First-principles data

According to r²SCAN, Sc on the Zn site (Sc_Zn) in zincblende ZnS has a closest scandium–sulfur distance, charge state 0 of 2.50 Å and a Sc off-site displacement, q = 0 of 0.05 Å.